Calculated properties

| Crystal | System | Functional | Remark | Result |
|---|---|---|---|---|
| amorphous multicomponent oxide with In, Ga and Zn cations in a mole ratio of 1:4:1 | O atom (neighbours Ga at 1.89 Å (which has 4 O), Ga at 1.89 Å (4 O), In at 2.27 Å (5 O), Zn at 2.43 Å (5 O)), non-defective cell, melt-quench realization 2, spectrum broadened by 1 eV, photon energies calibrated using the experimental ZnO peak | r2SCAN with a full core hole | not checked against measurements; a learned potential made the glass | peak cross-section of the O K-edge absorption (the only peak) 1.43 Mb |
| amorphous multicomponent oxide with In, Ga and Zn cations in a mole ratio of 1:3:2 | O atom (of a hydroxyl; neighbours Ga at 1.95 Å (which has 4 O), Zn at 2.00 Å (5 O), Zn at 2.22 Å (4 O); H at 1.003 Å; 1.0 Å from the defect) at interstitial H (charge +1; as a hydroxyl; nearest metals Ga at 2.3 Å, Zn at 2.4 Å, Zn at 2.5 Å, Zn at 2.7 Å and Ga at 2.9 Å), broadening of 1 eV, energy axis shifted so the ZnO peak matches experiment | LAK with a full core hole on r2SCAN geometries | not checked against measurements; a learned potential made the glass; includes a lasting rearrangement of the glass | peak cross-section of the O K-edge absorption (1st of 3 peaks) 1.36 Mb; peak cross-section of the O K-edge absorption (2nd of 3 peaks) 1.10 Mb; peak cross-section of the O K-edge absorption (3rd of 3 peaks) 0.55 Mb |